{"compound": "Sr4Ni5Pd3Sn2Ge6", "space_group": "Fmm2", "system": "using the Sr4Pd3Au5Sn2Ge6 cell parameters", "method": "DFT (r2SCAN)", "mean distance to the nearest neighbour [Å]": 2.678, "mean distance from the Ni site to its first shell of neighbours [Å]": 2.597}
{"compound": "Lu2SbTe", "space_group": "Fd-3m", "system": "using the Y2SbTe cell parameters", "method": "DFT (PBEsol)", "mean distance to the nearest neighbour [Å]": 3.026, "mean distance from the Lu site to its 6 nearest neighbours [Å]": 3.055}